Calculated properties

According to ωB97M-V/SMD//B3LYP-D4 with no outer waters, MoF3(OH)2(H2O)⁻ (aq) (distorted octahedral, triplet) has a WBI_min(Mo–F) of 0.46, a maximum Mo–F bond order (Wiberg) of 0.53, a lowest Mo–hydroxide bond order (Wiberg) of 0.79, a largest Mo–O(hydroxo) Wiberg bond index of 0.86 and a Wiberg bond order between Mo and coordinated water of 0.22.